DFT results

| formula | space group | method | ΔHf [eV per atom] |
|---|---|---|---|
| NbZrBiO6 | P-31c | r2SCAN | -2.71 |
| ErTbK2Te4 | P2/m | r2SCAN+rVV10 | -1.65 |
| Pt5MnSc4 | P4/mmm | r2SCAN | -1.19 |
| Y8RuAl3 | P63mc | r2SCAN | -0.35 |